Calculated properties

| Compound | Symmetry | Case | Functional | Remark | Result | experiment |
|---|---|---|---|---|---|---|
| Ti2C | Pnma | (100) surface, 19.8 Å film | DFT-PBEsol | - | work function 2.8 eV | - |
| SnInBaH | P3m1 | point defect Ga_In, Ga doping level: 16.7% | DFT-HSE06 | - | calculated width of the largest electronic gap close to E_F 0.714 eV; calculated HOMO-LUMO gap 0.714 eV | - |
| CrRbSe2(11-20) slab | R3m | film thickness 5.7 Å | PBEsol+DMFT | - | largest long-lived d-shell local moment in the paramagnetic state 3.297 μ_B; largest unscreened (instantaneous) d-shell local moment 3.491 μ_B | - |
| PtZr2Ge(010) slab | P21/m | film thickness 3.9 Å | DFT-PBEsol | - | electronic density of states near the Fermi level (within about 0.2 eV) 1.143 states/eV per atom | - |
| CrY3BeS7 | P63 | point defect P_S (site 2 of 3), 1-in-14 replacement | r2SCAN+rVV10 | not the ground state | net spin magnetization integrated over the cell 5 μ_B; maximum local spin moment 2.757 μ_B | - |
| AuLaBaTe3 | P21/m | neutral point defect V_Te (next to 2 Ba and 3 La), 24-atom supercell | DFT-PBEsol | - | average nearest-neighbor outward relaxation at the defect site 0.045 angstrom; largest atomic shift in the host crystal 0.093 angstrom | - |
| 2H-silicon carbide | - | - | TPSS | - | median optical excitation energy 7.338 eV | - |
| PbLi2K2O4 | C2/m | neutral point defect F_i, 27-atom supercell | DFT-PBEsol | - | calculated width of the largest electronic gap close to E_F 1.718 eV; calculated HOMO-LUMO gap 0.649 eV | - |
| SbVO4 | P21/c | (001) surface, 7.7 Å film | DFT-HSE06 | not the ground state | maximum local spin moment 1.528 μ_B | - |
| AlZn3Pt4La2 | P-4m2 | neutral point defect Zn_La, 30-atom supercell | DFT-r2SCAN | - | electronic density of states near the Fermi level (within about 0.4 eV) 0.500 states/eV per atom | - |
| AuMgSr2 | P4/mmm | - | PET-OMat-S (machine-learned potential) | without LO-TO splitting | ω_max(Γ) 156 cm⁻¹ | - |
| Ag2MgGeS4(100) slab | I-4 | film thickness 14.1 Å | vdW-DF3-opt2 | doubtful: it includes the strain energy of another functional's geometry | surface energy per unit area 0.7 J/m2 | - |
| rhombohedral neodymium oxyfluoride(0001) slab | - | film thickness 6.5 Å | DFT-r2SCAN | - | EA 3.3 eV | - |
| 2H-tungsten diselenide | - | point defect Co_W, 1-in-8 replacement | rev-vdW-DF2 | doubtful: the moment doesn't fit the electron count, so bands are partly filled on this k-mesh | net spin magnetization integrated over the cell 1.767 μ_B; maximum local spin moment 1.211 μ_B | - |
| ordered In0.2Al0.8As0.8Sb0.2 | Cm | - | LAK | - | calculated band gap 1.1 eV | - |
| Mg2SiO4 | Cmc21 | Ca substituting for Mg (4-fold site), 1 in 12 | r2SCAN+D3(BJ) | doubtful: it includes the strain energy of another functional's geometry | substitution energy -0.3 eV | - |
| barium titanate | C2221 | - | r2SCAN+D3(BJ)-ATM | - | ΔH_f -3.4 eV atom⁻¹ | BaTiO3 (P4mm): formation enthalpy = -1659.8 kJ/mol (298 K) |
| CrMoW | P4/nmm | - | DFT-PBEsol | - | second-order elastic constant C33 497.6 GPa; second-order elastic constant C44 101.7 GPa; Hill-averaged Poisson ratio 0.315; polycrystalline P-wave velocity 5.904 km s⁻¹; transverse wave speed c_T in a polycrystalline solid 3.070 km s⁻¹; Debye characteristic temperature from elastic data 422.9 K | - |
| In5Ag | I4/mcm | point defect Sn_In (9-fold site), 1-in-20 replacement | GAM | - | electronic density of states near the Fermi level (within about 0.4 eV) 0.419 states/eV per atom | - |
| TiGeN2O(010) slab | Cc | film thickness 9.0 Å | HISS | - | calculated band gap 3.8 eV | - |
| Y2SiMoO8 | C2 | - | DD-RSH-CAM | - | calculated width of the largest electronic gap close to E_F 4.726 eV; calculated HOMO-LUMO gap 4.726 eV | - |
| Fe3Ge | Pm-3m | Ir substituting for Fe, 1 in 24 | DFT-r2SCAN | - | electronic density of states near the Fermi level (within about 0.4 eV) 0.524 states/eV per atom; degree of spin polarisation around E_F -6.99 %; maximum local spin moment 2.812 μ_B | - |
| scandium disilicate | P21/c | - | DFT-r2SCAN | doubtful | orientationally averaged effective hole mass (harmonic average) 2.037 mₑ | - |
| HfZrCS | P-3m1 | neutral S-on-C antisite (next to 6 Zr), 32-atom cell, from the pure elements | r2SCAN-L | doubtful: it includes the strain energy of another functional's geometry | formation energy E_f 0.4 eV | - |